Calculated properties

W(C<sub>6</sub>H<sub>6</sub>)<sub>2</sub>(cr), molecular crystal, space group Pa-3, 4 formula units per primitive cell, hypothetical packing copied from the Cr analogue by r2SCAN+rVV10//rev-vdW-DF2 (remark: the same calculation in rev-vdW-DF2 missed its lab check on differences between like compounds; the crystal wasn't fully relaxed) → sublimation energy at 0 K without ZPE 108.1 kJ mol⁻¹, heat of sublimation at 298 K 103.2 kJ mol⁻¹